Calculated properties

3C-silicon carbide [#216] by PBE (remark: doubtful: it includes the strain energy of another functional's geometry) => energy relative to the R3m structure -643.4 meV/atom